Formula & Symmetry & Theory & Result \\
\hline
C$_{14}$H$_{12}$CuN$_{4}$O$_{4}$ & P2$_{1}$/c & r²SCAN+rVV10 & distance to the next valence band of its spin 0.00 eV; distance to the valence top of the other spin 0.62 eV \\
WOTe$_{7}$Cl$_{5}$ & Pcca & r²SCAN+rVV10 & distance to the next valence band of its spin 0.00 eV \\
RbNpCl5 & C2/c & r²SCAN+rVV10 & distance to the next valence band of its spin 0.21 eV \\
Eu(NH3)2Br2 & C2/m & r²SCAN+rVV10 & distance to the next valence band of its spin 0.05 eV \\
CaMo$_{2}$O$_{4}$ & Pnma & r²SCAN+U & distance to the next valence band of its spin 0.00 eV \\
CaMg$_{14}$NiO$_{16}$ & Pmmm & r²SCAN+U & distance to the next valence band of its spin 0.37 eV \\
C$_{9}$H$_{20}$ClO$_{3}$PV & P-1 & r²SCAN+rVV10 & distance to the next valence band of its spin 0.04 eV; distance to the valence top of the other spin 1.70 eV \\
PbMnH2Cl8 & C2/m & r²SCAN+U+rVV10 & distance to the next valence band of its spin 0.00 eV \\
KMnAlO$_{4}$ & P2/m & r²SCAN+U & distance to the next valence band of its spin 0.01 eV \\
BaLa$_{4}$Cu$_{5}$O$_{12}$ & P4/m & r2SCAN & distance to the next valence band of its spin 0.00 eV \\
Ra$_{2}$ScWO$_{6}$ & R-3m & r²SCAN+U & distance to the next valence band of its spin 2.31 eV \\
Pm$_{2}$Br$_{5}$ & P2$_{1}$/m & r²SCAN+rVV10 & distance to the next valence band of its spin 0.00 eV \\
CuMg$_{2}$TeO$_{6}$ & P1 & r2SCAN & distance to the next valence band of its spin 0.37 eV \\
CeAgGe & P6$_{3}$mc & r2SCAN & distance to the next valence band of its spin 0.00 eV \\
K3Ac3PaS8 & R-3m & r²SCAN+rVV10 & distance to the next valence band of its spin 2.38 eV; distance to the valence top of the other spin 2.40 eV \\
TlAgFe$_{2}$Cl$_{8}$ & R-3 & r²SCAN+U+rVV10 & distance to the next valence band of its spin 0.00 eV \\